Computed values

Calculations on the reaction MoO2(acac)2* → MoO(acac)2* + O* on Mo(110) precovered with 9.1 H per nm² (1.75 nm² cell, acac: acetylacetonate) with r²SCAN+rVV10//rev-vdW-DF2 (remark: the same calculation in rev-vdW-DF2 missed its lab check on clean surfaces' barriers; the barrier may be too high, as the path starts above the reactants' lowest state; only an estimate, as no saddle converged; it binds differently on the clean surface) yield a difference in gas-referenced transition-state energy between the covered and clean surfaces (covered − clean) of 0.88 eV.